DFT results

MoSi$_{6}$W$_{2}$, thin film exposing the (100) face, t$_{film}$ ≈ 12 Å, surface ∥ parent {112}_tet, As replacing the outermost Si by DFT-PBE -> work function φ 4.5 eV
C, nanosheet by DFT-PBEsol -> work function φ 4.3 eV